DFT results

According to r2SCAN+rVV10, the reaction C5H7O2* + NH3 → Hacac + NH2* at a full inhibitor layer of acetylacetone (enol) (bound by Hacac → C5H7O2* + ½ H2; 2.7 per nm²) on clean (111) facet of Cu (slab cell with a surface area of 1.48 nm²) (remark: this method missed its lab check on layers' densities and losses; includes a rearrangement of the surface; other bonds change too) has an activation barrier from the adsorbed state of 0.98 eV.
According to r²SCAN, Si in Fd-3m (strained along the (111) plane normal, no lateral cell relaxation) has a true tensile stress σ at ε = 1.2% of 2.44 GPa, a true tensile stress σ at ε = 3% of 5.86 GPa, a true tensile stress σ at ε = 6% of 10.9 GPa, a true tensile stress σ at ε = 9% of 15.0 GPa, a true tensile stress σ at ε = 12% of 18.2 GPa and a true tensile stress σ at ε = 15% of 20.2 GPa.
According to r2SCAN+rVV10, polar orthorhombic HfO2 (space group 29) with cation-site Mg at 3.12% and compensating O vacancies on 1.56% of the O sublattice ((111) film, -3% biaxial strain, Hf31MgO63 SQS cell, homogeneous polarization switching via Pbcm with O crossing the cation planes) (remark: not checked against measurements) has a polarisation switching barrier of 136.4 meV per formula unit, a ΔE between final and initial polarization states, E_final − E_initial, with dopants kept on their original sites of 1.0 meV per formula unit, a half the switched polarization along c of 65.2 μC cm⁻² and an OOP spontaneous polarization of 39.4 μC cm⁻².
According to r²SCAN, an O atom (bonded to 1 Ga and 2 Zn; 3.10 Å from the defect) at interstitial H (charge -1; as a hydroxyl; nearest metals Ga at 2.4 Å, Zn at 2.5 Å, Zn at 2.6 Å, Zn at 2.7 Å and Ga at 2.9 Å) in non-crystalline In–Ga–Zn oxide with [In]:[Ga]:[Zn] = 1:3:6 (remark: not checked against measurements; a learned potential made the glass; metals trap two of the electrons, and in HSE06 such forms are almost never as stable as charge +1; includes a lasting rearrangement of the glass; without the cell's charged background, about 0.2 eV higher per unit of positive charge; with the core hole its sign may differ) has an initial-state chemical shift of the O 1s binding energy from its mean in the defect-free film of -0.42 eV and an initial-state O 1s core-level binding energy shift relative to the same atom in the defect-free structure of -0.15 eV.
According to r²SCAN, interstitial Rh in 4H-SiC in P63mc (net spin 2 μB at charge +1 and 1 μB at charge 0, in a metastable form at charge 0) (remark: the spin is unsure; the carrier changes its orbital on the way; one vibration describes it poorly; such barriers missed their lab check, and real ones can be far lower) has a height of the crossing point above the initial-state minimum in the configuration coordinate diagram, hole capture at q = 0 of 0.18 eV.
At the r²SCAN level, Si on Al's site in Ti2AlC in P63/mmc (remark: not checked against measurements) shows an E_sol(Si), μ_Si = E_bulk(Si), μ_Al = E_bulk(Al) of -0.25 eV.
According to HSE06-D3(BJ)//r2SCAN+rVV10, the reaction O-[C8H11O2Si]* + MoCl5 → O-MoCl4* + [C8H11O2Si]Cl at a full inhibitor layer of trimethoxy(phenyl)silane (bound by SiPh(OMe)3 + H* → SiC8H11O2* + CH4O; 2.1 per nm²) on amorphous SiO2 with 4.1 OH/nm² (slab cell with a surface area of 1.45 nm²) (remark: not checked against measurements; an unconfirmed saddle; one patch of a glass that a learned potential made; the slab has a lower form) has an apparent barrier (transition state vs. separated reactants) of 1.50 eV and an activation barrier from the adsorbed state of 2.31 eV.
At the HSE06-D3(BJ)//r2SCAN+rVV10 level, the reaction Cl* + H* → HCl(g) (recombinative desorption) at the two atoms of one dimer (Ge-Cl and Ge-H) on otherwise H-covered Si0.5Ge0.5(001)-2×1, strained to the lattice of Si (−2.0%) (2.36 nm² cell) (remark: r2SCAN+rVV10 missed its lab check on barriers; one random arrangement of the alloy) shows a forward activation energy of 1.82 eV, an energy barrier of the reverse surface reaction, from adsorbed products of 0.05 eV and a maximum uphill energy along the full pathway through desorption, from any state to any later one of 2.08 eV.
At the HSE06//r2SCAN+rVV10 level, the reaction 1/2 H2(g) → H(surface) on H adsorbed on clean InP(110), coverage 16.3 nm⁻² (A = 1.47 nm² per surface cell) (remark: r2SCAN+rVV10 missed its lab check on metals; a rebuilt layer, which a real surface needn't reach) shows a coverage-averaged reaction energy, 0 → this coverage of -0.01 eV and an average reaction energy from 12.2 per nm² to this coverage of 0.10 eV.
At the r2SCAN+rVV10 level, the etch step CH3F(g) → CH3 (on 1 Ge) + F (on 1 Ge) (CH3F breaking its C-F bond) on clean Ge(100)-p(2×2) with buckled dimers (A = 1.28 nm² per surface cell) (remark: not checked against measurements) shows an adsorption energy of the reactant in the initial state, negative when bound of -0.42 eV and a reaction energy from the separated reactants to the product of -2.31 eV.
According to LAK on r2SCAN geometries, an In atom (bonded to 6 O at 2.06 to 2.57 Å) in amorphous In-Ga oxide (In:Ga = 2:1) (defect-free, quenched sample 1) (remark: such values missed their lab check, which had only other elements; a learned potential made the glass) has a ¹¹⁵In C_Q of 225 MHz.
According to HSE06-D3(BJ)//r2SCAN+rVV10, the reaction Al(dmae)* + F* + Hdmae(g) → Al(dmae)2* + HF(g) (dmae = 2-dimethylaminoethoxide) at a top Al atom (originally bonded to 6 F) on α-AlF3(01-12) at the hexacoordinated surface site (A = 1.92 nm² per surface cell) (remark: not checked against measurements; crowded by its periodic images) has a ΔE_uptake of the ligand of -0.21 eV.
According to rev-vdW-DF2 with HSE06 band edges, Zr_Be in wurtzite BeO in P6_3mc (μ_i = μ_i(pure element) for every species) (remark: not converged with the cell's size; an unsure finite-size correction; not checked against measurements) has a defect formation energy at mid-gap of 5.66 eV and a most stable charge state with the Fermi level at midgap of 2 e.
According to r²SCAN, an O atom (neighbours Zn at 1.95 Å (which has 3 O), Zn at 1.96 Å (4 O), Zn at 2.10 Å (4 O), Zn at 2.17 Å (5 O); 2.36 Å from the defect) at an O vacancy (charge +1; the missing O was bonded to 1 Ga and 2 Zn; nearest metals Zn at 1.5 Å, Zn at 1.8 Å, Ga at 2.9 Å, Zn at 3.0 Å and Zn at 3.5 Å) in amorphous ternary oxide containing gallium and zinc in a mole ratio of 1 to 5 (remark: not checked against measurements; a learned potential made the glass; it may ionize in a larger cell; this form is never the stable one in HSE06) has a ¹⁷O isotropic hyperfine coupling constant of -65.4 MHz, a principal ¹⁷O hyperfine coupling constant of smallest magnitude of -54.6 MHz, a ¹⁷O hyperfine tensor eigenvalue of second-largest magnitude of -54.8 MHz and an oxygen-17 principal hyperfine parameter A of largest magnitude of -86.8 MHz.
At the r2SCAN+rVV10//rev-vdW-DF2 level, cyclo-CH2CH2CH2CH2CH2CH adsorbed on Ni(111) (remark: the same calculation in rev-vdW-DF2 missed its lab check) shows a ΔE_f [CH4(g)/H2(g) reference] of 4.49 eV.
According to RPBE//rev-vdW-DF2, the reaction H2* → 2 H* on Ru(0001) precovered with 2.9 tmm per nm² (1.02 nm² cell, tmm: trimethylenemethane) (remark: an adsorbed state may be short-lived) has a transition-state energy relative to the adsorbed reactant of 0.06 eV.